Calculated properties

1. TiNi2Pd (space group P4/mmm): r²SCAN atomic volume 12.6 Å3/atom
2. TcCd7As16 (space group I222): r2SCAN+rVV10 net magnetic moment μ 0.00 Bohr magnetons per atom
3. orthorhombic La4PtGa3 (space group Pmm2, orthorhombic): r2SCAN+rVV10 crystal elongation from the Wulff construction 1.06, equilibrium crystal shape (ECS) flatness 1.26, area fraction of the dominant facet family in the Wulff shape 42 %, surface energy weighted by Wulff facet area fractions 0.98 J/m2, E_f of a 5 nm nanoparticle -0.568 eV atom⁻¹, ECS sphericity 0.90
4. rhombohedral Ag4ScSn3Te8 (space group R-3m, rhombohedral), (01-117) slab: BEEF-vdW, on RPBE's structures BEEF-vdW hydrogen adsorption energy E_ads -0.16 eV, adsorption energy ΔE_ads of CO calculated with the BEEF-vdW functional -0.57 eV, BEEF-vdW adsorption energy difference E_ads(H) − E_ads(CO) 0.41 eV